When the reaction Ni(acac)2(g) + 2 Al(CH3)3(g) → Ni(s) + 2 Al(acac)(CH3)2(g) + C2H2(g) + 2 H2(g) (acac: acetylacetonate) is calculated with ωB97M(2) with measured sublimation enthalpies (remark: the same calculation in ωB97M-V missed its lab check), the reaction enthalpy ΔH at T = 298 K is -1.27 eV.

We ran HISS on S on Si's site in 4H-SiC (space group P63mc) (on the quasi-cubic site of Si, net spin 0 μB at charge +2 and 1 μB at charge +1) (remark: the same atoms are lower as another defect; such values missed their lab check) and found that its vertical optical ionization energy, electron to the conduction band, initial charge state +1 is 2.85 eV and its vertical emission energy for radiative capture of a hole by the defect in charge state +1 is 0.83 eV.

When free-standing monolayer h-BN hosting C at one B site beside one missing N atom is calculated with rev-vdW-DF2 (remark: a lower bound, as the guest's own compounds aren't counted; not checked against measurements), the neutral-defect formation energy (boron-rich, C from graphite) is 7.37 eV and the neutral-defect formation energy (nitrogen-rich, C from graphite) is 7.37 eV.

We ran HSE06 (partly with r2SCAN force constants) + T-matrix and Boltzmann transport on a Sb-on-Zn substitution (Sb$_{\mathrm{Zn}}$) in indium gallium zinc oxide (space group R3m) (ordered approximant, net defect charge +3 e, 1×10²⁶ defects/m³, e-ph scattering omitted) (remark: the same calculation in r2SCAN missed its lab check on dopants that give free carriers; the defect's scattering is probably a little low; the real, disordered material conducts heat much less well) and found that its lattice thermal conductivity perpendicular to the c axis at 300 K is 20.2 W/(m·K) and its lattice thermal conductivity along the c axis at 300 K is 14.8 W/(m·K).

We ran r2SCAN+rVV10 on the reaction O-H* + Mo(NtBu)2(NMe2)2 → O-Mo(NtBu)2(NMe2)* + HNMe2 (Mo(NtBu)2(NMe2)2 = bis(tert-butylimido)bis(dimethylamido)molybdenum) at a full inhibitor layer of acetic acid (bound by AcOH + OH* → C2H3O2* + H2O; 3.4 per nm²) on amorphous SiO$_{2}$ with 4.1 OH/nm² (in-plane cell area 1.45 nm²) (remark: an unconfirmed saddle; one patch of a glass that a learned potential made; the slab has a lower form) and found that its transition-state Bader charge of the reacting O atom is -1.52 e, its transition-state Bader charge of the reacting H atom is 0.60 e, its transition-state Bader charge of the reacting Mo atom is 2.29 e and its transition-state Bader charge of the reacting N atom is -1.16 e.

We ran optB88-vdW//rev-vdW-DF2 on Al(CH$_{3}$)F* on Mo(111) (remark: the same calculation in rev-vdW-DF2 missed its lab check; some starts fell apart, so it may be short-lived) and found that its formation energy w.r.t. Al(s) + CH$_{4}$(g) + HF(g) + H$_{2}$(g) is -3.12 eV.

We ran r2SCAN+rVV10//rev-vdW-DF2 on ZnF$_{2}$* on Ir(111) (remark: the same calculation in rev-vdW-DF2 missed its lab check on binding energies) and found that its harmonic ΔG$_{ads}$ at 200 °C, 10 Pa is -0.68 eV, its harmonic ΔG$_{ads}$ at 300 °C, 10 Pa is -0.46 eV and its harmonic ΔG$_{ads}$ at 400 °C, 10 Pa is -0.25 eV.

When the CH$_{3}$CC_ad → CH$_{3}$C_ad + C$_{ad}$ step on the Al-terminated γ-TiAl(110) slab is calculated with rev-vdW-DF2 (remark: this method missed its lab check), the activation energy from the adsorbed reactant is 1.20 eV.

When gaseous HfF(NH2) (name: amidofluorohafnium) is calculated with ωB97M-V//ωB97X-D3(BJ) (remark: not checked against measurements), the vertical electron detachment energy of the anion is 0.49 eV.

When the reaction Rh(cod)(Cp)* → Rh(cod)* + (Cp)* on Rh(111) precovered with 10.2 H per nm² (1.57 nm² cell, cod: 1,5-cyclooctadiene) is calculated with harmonic transition-state theory on rev-vdW-DF2 (remark: this method missed its lab check on clean surfaces' barriers; the saddle is mainly another motion than the bond's breaking; may be too fast, as any rise to the separated fragments isn't counted), the 200 °C forward rate constant, log10(k/s⁻¹) is 5.0, the 300 °C forward rate constant, log10(k/s⁻¹) is 6.4 and the 400 °C forward rate constant, log10(k/s⁻¹) is 7.3.

When bis(tert-butylimido)bis(dimethylamido)molybdenum adsorbed on (0001) surface of β-Si$_{3}$N$_{4}$ with 6.0 OH and 6.0 NH groups per square nanometre (in-plane cell area 1.50 nm²) is calculated with transition-state theory on HSE06-D3(BJ)//r2SCAN+rVV10 (remark: not checked against measurements; the slab has a lower form), the E$_{a}$(molecular desorption, 250 °C) in the Arrhenius rate law is 1.11 eV, the log10 k$_{des}$ (k$_{des}$ in s⁻¹) for desorption of the intact molecule at 150 °C is 7.1, the log10 k$_{des}$ (k$_{des}$ in s⁻¹) for desorption of the intact molecule at 250 °C is 9.7, the log10 k$_{des}$ (k$_{des}$ in s⁻¹) for desorption of the intact molecule at 350 °C is 11.4 and the log10 k$_{des}$ (k$_{des}$ in s⁻¹) for desorption of the intact molecule at 450 °C is 12.6.

When cleavage of bromine from surface-bound SiBrCl, with SiCl and Br both staying adsorbed, on TaSi$_{2}$(10$\bar{1}$2) terminated by silicon is calculated with rev-vdW-DF2, the breaking Si-Br bond distance at the TS is 2.60 Å, the ν‡ (magnitude of the imaginary frequency, fixed slab) is 48 cm-1, the net atomic Bader charges summed over the adsorbate in the transition state is -0.42 e and the ZPE correction to the forward barrier is -0.02 eV.